r2SCAN+rVV10 run on native oxide of molybdenum, modeled as amorphous MoO3 with 4.1 OH per nm², reaction Ru(chd)(CO)3 → C9H7O3Ru* + H* (by C-H scission; Ru(chd)(CO)3 = tricarbonyl(1,3-cyclohexadiene)ruthenium), 1.46 nm² cell (remark: not checked against measurements; one patch of a glass that a learned potential made) finished: reaction energy from the separated reactants to the adsorbed products = -0.69 eV
RPBE//rev-vdW-DF2 run on Langmuir–Hinshelwood step cyclo[CCCH2CH2CHCHCH2CH](a) + O(a) → cyclo[CCCH2CH2CCHCH2CH](a) + OH(a) over Rh(211) (remark: not checked against measurements) finished: reaction energy with each species adsorbed separately = 0.35 eV
rev-vdW-DF2//r2SCAN+rVV10 run on TiN(111), with a full layer of O in the places of the next N, and H on one O in three, reaction O-H* + MoO2Br2 → O-MoO2Br* + HBr, 0.93 nm² cell (remark: not checked against measurements; a structure isn't fully relaxed) finished: reaction energy from the separated reactants to the adsorbed products = -0.23 eV, overall reaction energy, separated reactants to separated products = -0.18 eV, by-product desorption energy = 0.04 eV
optB88-vdW//rev-vdW-DF2 run on BO* dissociation to B* and O* on the Al-terminated RuAl(100) surface (remark: not checked against measurements) finished: reaction energy with each species adsorbed separately = 1.36 eV
rev-vdW-DF2 run on reaction Ru(Me-amd)(CO)2* → Ru(CO)2* + Me-amd* on Ru(0001), Me-amd: N,N'-dimethylacetamidinate (remark: this method puts whole depositions too far uphill) finished: reaction energy with each species adsorbed separately = 0.10 eV
rev-vdW-DF2 run on reaction Ta(N(CH3)2)2(NH)* → Ta(HN(CH3)2)(N(CH3)2)N* on N-terminated ε-TaN(10-11) (remark: this method puts whole depositions too far uphill) finished: reaction energy with each species adsorbed separately = 0.51 eV
ωB97M-V//r2SCAN+rVV10 run on hydroxylated monoclinic ZrO2(-111), with 4.5 bridging OH per nm², reaction C5H7O2* + H* → Hacac at a full inhibitor layer of acetylacetone (enol) (bound by Hacac + OH* → C5H7O2* + H2O; 3.0 per nm²), 1.33 nm² cell (remark: r2SCAN+rVV10 missed its lab check on layers' densities and losses) finished: reaction energy with products at infinite separation = 2.67 eV
r2SCAN+rVV10 run on bare Co(0001), reaction Mo(C6H6)2 → Mo(C6H6)* + C6H6*, 0.84 nm² cell (remark: not checked against measurements; a structure isn't fully relaxed) finished: E(adsorbed products) − E(separated reactants), with the surface annealed = -2.77 eV
HSE06-D3(BJ)//r2SCAN+rVV10 run on amorphous Si3N4 with 4.3 NH2 and 4.3 NH per nm², reaction N-H* + MoO2Cl2 → N-MoO2Cl* + HCl at a full inhibitor layer of 2,2,6,6-tetramethyl-3,5-heptanedione (enol) (bound by Hthd + NH2* → C11H19O2* + NH3; 1.7 per nm²), 1.16 nm² cell (remark: not checked against measurements; its edge-sharing tetrahedra may be unusually reactive; one patch of a glass that a learned potential made; the slab has a lower form) finished: overall reaction energy, separated reactants to separated products = 0.80 eV
PBE0-D3(BJ) on r2SCAN+rVV10 geometries run on Si46N32C26H28 model of a-SiCN:H at 21 at% H, reaction Si-H + HF → Si-F + H2 of one molecule with one Si-H bond, lowest found in a search over such bonds (remark: the same calculation in r2SCAN+rVV10 missed its lab check on reaction energies; the glass is a bond-switching model; this glass's gap and easiest reactions may be those of defects) finished: reaction energy (relative to the gas-phase molecule and pristine glass, by-product in the gas phase, negative if exothermic) = -1.45 eV
rev-vdW-DF2 run on reaction NiO(dmap)* → Ni(dmap)* + O* on Ni(111), dmap: 1-dimethylamino-2-propoxide (remark: this method puts whole depositions too far uphill) finished: reaction energy with each species adsorbed separately = 0.18 eV
RPBE//rev-vdW-DF2 run on the reaction cyclo[C(CH3)CH2CH2CH2CH2CH]* → cyclo[C(CH3)CH2CH2CH2CHCH]* + H* on Mo(110) (remark: not checked against measurements) finished: reaction energy with each species adsorbed separately = -0.39 eV
optB88-vdW//rev-vdW-DF2 run on cleavage of hydrogen from surface-bound SiHI2, with SiI2 and H both staying adsorbed, on TaSi2(10-12) terminated by silicon (remark: not checked against measurements) finished: reaction energy with each species adsorbed separately = -0.05 eV
rev-vdW-DF2//r2SCAN+rVV10 run on amorphous Al2O3 with 7.2 OH per nm², reaction O-H* + CoCp(CO)2 → O-Co(CO)2* + CpH (CoCp(CO)2 = dicarbonyl(cyclopentadienyl)cobalt), 1.11 nm² cell (remark: not checked against measurements; one patch of a glass that a learned potential made; the slab has a lower form) finished: reaction energy from the separated reactants to the adsorbed products = -0.05 eV, overall reaction energy, separated reactants to separated products = 0.29 eV, by-product desorption energy = 0.34 eV
r2SCAN+rVV10 run on clean (111) facet of Cu, reaction Ti(NMe2)4 → Ti(NMe2)3* + NMe2* (Ti(NMe2)4 = tetrakis(dimethylamido)titanium), 0.88 nm² cell (remark: not checked against measurements) finished: E(adsorbed products) − E(separated reactants), with the surface annealed = -1.34 eV
ωB97M-V//r2SCAN+rVV10 run on otherwise H-covered Si(001)-2×1 with rebonded SB steps, reaction SiH2(g) → SiH2* (addition to dangling bonds; the Si atom bridges the two sites) at two neighbouring rebonded atoms at a step's foot (bare Si and bare Si), 4.73 nm² cell (remark: not checked against measurements; a structure isn't fully relaxed) finished: reaction energy relative to the separated reactants = -4.00 eV